DFT results

Compound; Space group; System; Method; Remark; Result
LiCaN; Pnma; -; PBEsol; -; maximum first-shell Li–neighbour separation r_max 2.150 Å
ordered In0.2Ga0.4Al0.4N; R3m; -; PET-OMat-S (machine-learned potential); without LO-TO splitting; highest phonon wavenumber at q = 0 (without LO–TO splitting) 786 1/cm
InScO3; C2/m; -; MACE-MPA-0 (machine-learned potential); -; lowest optical phonon frequency at Γ (imaginary shown as negative) 46.29 1/cm
TlGaSb2; P-4m2; -; SevenNet-l3i5 (machine-learned potential); without LO-TO splitting; highest phonon wavenumber at q = 0 (without LO–TO splitting) 179 1/cm
ordered Cs0.5Rb0.5TlCl3; F-43m; -; HSE06@PBE; -; theoretical direct gap Eg,dir 2.237 eV
GaAlNAs; Pmm2; [001] axis strained uniaxially by -1%; PBE+D3(BJ); -; atomic volume 16.2 Å3/atom
ZrSiC2; R3m; +3% (0001) biaxial strain; PBE; -; lattice strain perpendicular to the (0001) planes -1.593 %
AlCl3; C2/m; +1% biaxial strain in the (001) plane; PBE+D3(BJ); without LO-TO splitting; highest phonon wavenumber at q = 0 (without LO–TO splitting) 436 1/cm